SiH$_3$Cl* on Si-terminated TaSi$_2$(10$\bar{1}$2) precovered with 11.8 Si*/nm², slab area 1.53 × 10⁻¹⁴ cm² per cell / rev-vdW-DF2 / d_Si–H of the adsorbed species 1.49 angstrom / d_Si–Cl of the adsorbed species 2.08 angstrom